monoclinic CuO (space group C2/c), temperature: 300 by Boltzmann equation in r²SCAN+U (remark: without scattering by spins) -> r2SCAN+U direction-averaged lattice thermal conductivity κ_L at 300 K 54.2 W m-1 K-1, r2SCAN+U BTE phonon thermal conductivity κ_ph in the direction of poorest heat conduction at 300 K 34.52 W m-1 K-1, ratio of maximum to minimum directional lattice thermal conductivity at 300 K from the Boltzmann transport equation with r2SCAN+U 2.01 [observed: thermal conductivity 13.5 W/(m K) (298 K)]
Be3As2 (space group P42/nmc), temperature: 900, bands: hse06, carriers: holes, doping: 19 by r²SCAN's bands fitted to HSE06's (with spin-orbit coupling) -> input bandgap (HSE06+SOC) 1.08 eV
KFeAlH6 (space group C2/m), (110) surface, no spin by r²SCAN+rVV10 -> surface energy 0.34 J/m2
mitrofanovite Pt3Te4 (space group R-3m), spin-orbit: if heavy by the bands' velocities (r²SCAN, with PBEsol's spin-orbit correction) -> Drude plasma energy at the r2SCAN level, with any correction for the spin-orbit interaction 3.78 eV